- cubic Be₃N₂: DFT-r2SCAN E_f -1.22 eV/atom; vs expt.: formation enthalpy = -133.4 kcal/mol (298.15 K)
- TiFeAs (space group P4/nmm, No. 129), double counting: fixed, kelvin: 600: PBEsol+DMFT at 600 K with a fixed double counting spectral weight on magnetic ions normalised to the total at the poorer edge of the DMFT energy gap, assigned 0 if there is no gap or a broad band sets it 0.0 %